First-principles data

Within PBEsol, Pd grain-boundary diffusion in fcc Rh along the Σ5 (210)[001] symmetric tilt boundary (remark: the same calculation in r2SCAN missed its lab check) is found to have a migration energy of the substitutional palladium–rhodium vacancy complex along [001] of 1.38 eV, a migration energy of the substitutional palladium–rhodium vacancy complex along [1-20] of 1.56 eV, a migration energy of the Pd interstitial or interstitialcy along [001] of 1.34 eV and a migration energy of the Pd interstitial or interstitialcy along [1-20] of 1.70 eV.